Computed values

orthorhombic GaAlNP in #31 / PBEsol / E_form -0.46 eV per atom
tetragonal Hf₂Zr₂Pt₃Au in #107 / r2SCAN / E_form -0.84 eV per atom
tetragonal SrSeO₄ in #88 / r2SCAN / E_form -1.87 eV per atom; vs expt.: SrSeO4 (P21/c): formation enthalpy = -1143 kJ/mol (298 K)
Sn3Pt2S10 in C2/m / rVV10 / E_form -0.49 eV per atom
Na2LiPSe4 in I-4 / PBEsol / E_form -0.74 eV per atom
Li2MgTiO4 in I-4m2 / r2SCAN / E_form -2.87 eV per atom
Ba6PN2 in C2/m / r2SCAN+D3(BJ) (remark: doubtful: it includes the strain energy of another functional's geometry) / E_form -0.71 eV per atom
Ni3Cu5 in Cmmm / r2SCAN / E_form 0.06 eV per atom
hexagonal YPdZn in #189 / r2SCAN / E_form -0.77 eV per atom
RuPt in P4/nmm / r2SCAN+D3(BJ)-ATM / E_form -0.04 eV per atom
orthorhombic W₃Ta₃Al₂ in #25 / PBEsol / E_form -0.11 eV per atom
tetragonal BaNiGa₃ in #107 / r2SCAN+rVV10 (remark: doubtful: it includes the strain energy of another functional's geometry) / E_form -0.40 eV per atom
Zr3TiO8 in Cmmm / MACE-MPA-0 (machine-learned potential) / E_form -3.38 eV per atom
Ba2SnO4 in Ama2 / SevenNet-0 (machine-learned potential) / E_form -2.28 eV per atom
monoclinic PtTa₂Se₆ in #12 / mBEEF (remark: doubtful: it includes the strain energy of another functional's geometry) / E_form -0.63 eV per atom
tetragonal Rb₂TiBrCl₅ in #107 / HSE06 / E_form -1.90 eV per atom